With DFT-LDA, we obtain for La2Se3 (lanthanum sesquiselenide) [P-3m1] a low-frequency dielectric constant of 20.1.

With r2SCAN meta-GGA, we obtain for ZrKSbO5 [C2/c] a low-frequency dielectric constant of 16.2.

Calculations on Li2TiN2 [P-3m1] with PBEsol+U yield a low-frequency dielectric constant of 48.6.

With GGA-PBEsol, we obtain for CaMgCd2Se4 [P2/m] (remark: doubtful) a low-frequency dielectric constant of 26.9.